Calculated properties

1. Sr2Bi2O7 in Imma, +1% (010) biaxial strain, out-of-plane dimension fixed: r²SCAN E(ε) − E(0) 2.519 meV atom⁻¹, mean in-plane stress (negative in compression) 2.603 GPa
2. Ba3Lu4O9 in R3, under biaxial strain of +1.2% in the (10-10) plane: GGA-PBEsol E(ε) − E(0) 3.077 meV atom⁻¹, mean in-plane stress (negative in compression) 2.558 GPa
3. Ga3AlN3As in Pm, +2.4% (001) biaxial strain, out-of-plane dimension fixed: HSE E(ε) − E(0) 16.32 meV atom⁻¹, mean in-plane stress (negative in compression) 7.655 GPa
4. BaAl2O4 in C2, uniaxial strain ∥ [001]: -2.4%: rigid-ion Morse (force field) (remark: doubtful) E(ε) − E(0) 0.147 meV atom⁻¹, longitudinal stress in uniaxial tension (+) or compression (−) -0.605 GPa
5. In2GaAl2N5 in R3m, uniaxial strain ∥ [1-100]: +1%: r²SCAN E(ε) − E(0) 0.893 meV atom⁻¹, longitudinal stress in uniaxial tension (+) or compression (−) 2.280 GPa
6. FrCs4HBr4 in I4/m, uniaxial strain ∥ [100]: +1.5%: GGA-PBEsol E(ε) − E(0) 0.521 meV atom⁻¹, longitudinal stress in uniaxial tension (+) or compression (−) 0.250 GPa
7. α-Bi2Te3, uniaxial strain ∥ [11-20]: +3%: r2SCAN+D3(BJ) E(ε) − E(0) 4.711 meV atom⁻¹, longitudinal stress in uniaxial tension (+) or compression (−) 1.429 GPa
8. half-Heusler ZrRuTe, uniaxial strain ∥ [111]: +0.8%: GGA-PBEsol E(ε) − E(0) 0.680 meV atom⁻¹, longitudinal stress in uniaxial tension (+) or compression (−) 1.343 GPa
9. LuScB2O6 in R-3, uniaxial strain ∥ [0001]: +1%: GGA-PBEsol E(ε) − E(0) 0.431 meV atom⁻¹, longitudinal stress in uniaxial tension (+) or compression (−) 1.312 GPa
10. Ga3BP4 in P-4m2, under biaxial strain of +1.5% in the (001) plane: r²SCAN E(ε) − E(0) 4.490 meV atom⁻¹, mean in-plane stress (negative in compression) 2.611 GPa
11. ZrSe3 in P21/m, under biaxial strain of +3% in the (001) plane: SCAN+rVV10 E(ε) − E(0) 14.98 meV atom⁻¹, mean in-plane stress (negative in compression) 3.272 GPa
12. GeSi3 in R-3, uniaxial strain ∥ [0001]: -0.5%: Tersoff (force field) E(ε) − E(0) 0.162 meV atom⁻¹, longitudinal stress in uniaxial tension (+) or compression (−) -0.550 GPa